Computed values

1. BeNa2GeO4 (I-4): LDA electron effective mass m* 0.42 m0
2. Sr2ZnF6 (I4/mmm): TPSS electron effective mass m* 0.55 m0
3. SnAs2O7 (P63/m): r2SCAN electron effective mass m* 0.44 m0
4. Ga2Al3N5 (Imm2), +4.5% shear strain between [001] and [100]: PBEsol electron effective mass m* 0.25 m0
5. Sb4SSe3Te2 (R3m): r²SCAN+D3(BJ) electron effective mass m* 0.16 m0
6. MnB2GeO6 (R-3), spins ferromagnetic: PBEsol electron effective mass m* 0.67 m0
7. NaAs3O4I2 (Amm2): TASK electron effective mass m* 0.37 m0
8. C6H12Se2 (P-1), at 2 GPa: HSE06+D3 electron effective mass m* 2.17 m0
9. SnCl2F (I4/mmm), at 4 GPa: GLLB-SC electron effective mass m* 0.29 m0
10. alpha-arsenic tritelluride (C2/m), +4.5% shear strain between [001] and [010]: r²SCAN+D3(BJ) (remark: doubtful) electron effective mass m* 0.17 m0 [observed: unstrained As2Te3 (C2/m): electron mass = 0.36 m_e (300 K)]
11. SeS (P1), +3% biaxial strain in the (001) plane: HSE06+D3 electron effective mass m* 0.82 m0
12. Mg2Pd2TeSeO12 (C2): HSE03 electron effective mass m* 1.84 m0
13. Ba2SnTe3 (C2/c), +0.75% biaxial strain in the (001) plane: AM05 electron effective mass m* 0.31 m0
14. CoAu3C6N6 (P-31m): PBEsol (remark: doubtful: two programs disagree under PBEsol) electron effective mass m* 1.49 m0
15. C16H11IO (P1), at 1 GPa: r²SCAN+D3(BJ) electron effective mass m* 2.52 m0
16. BaSr2AlO4F (I4/mcm): r²SCAN+D3(BJ)-ATM electron effective mass m* 1.12 m0
17. AgAlSe2O8 (C2/m), at 4 GPa: r2SCAN electron effective mass m* 0.46 m0
18. GeZrO3 (R3m): r²SCAN-L (remark: doubtful) electron effective mass m* 1.16 m0
19. Na2TlPS4 (I-42m): HSE06 electron effective mass m* 0.56 m0
20. CuAgCrO4 (I-4): HSE06 electron effective mass m* 0.91 m0
21. silicon dioxide (Cc), +0.75% biaxial strain in the (001) plane: HSE06 electron effective mass m* 0.57 m0 [observed: SiO2 (amorphous): electron mass = 0.5 m_e (film, tunnelling effective mass, thermally grown thin oxide, Fowler-Nordheim tunnelling)]
22. C6H8O4 (P1), at 4 GPa: r²SCAN+D3(BJ) (remark: doubtful: the cell's symmetry or starting geometry may have kept it from a lower structure) electron effective mass m* 2.35 m0
23. magnesium pyrovanadate (P-1), +0.5% uniaxial strain along [010]: PBEsol (remark: doubtful) electron effective mass m* 5.17 m0
24. KH2PO3S (Cm), +3% biaxial strain in the (001) plane, other dimensions held: LAK electron effective mass m* 0.45 m0
25. C6H4S4 (P-1), at 0.5 GPa: MGGAC (remark: doubtful) electron effective mass m* 2.48 m0
26. tetrafluorosilane (C2/c): vdW-DF-C09 electron effective mass m* 1.21 m0
27. C3HClS3 (P21/c): r²SCAN+D3(BJ) electron effective mass m* 2.63 m0
28. C6N6O3 (P21): rVV10 electron effective mass m* 2.50 m0
29. orthorhombic BTO: PBEsol electron effective mass m* 0.68 m0 [observed: BaTiO3 (P4mm): electron mass = 6.5 m_e]
30. ferroelectric lithium tantalate (R3c), +2% uniaxial strain along [1-100]: HSE06 (remark: doubtful) electron effective mass m* 0.85 m0
31. MgCd2Hg2S5 (R3m), at 2 GPa: r2SCAN electron effective mass m* 0.12 m0
32. Al3GaP4S12Se4 (P1): r2SCAN electron effective mass m* 0.83 m0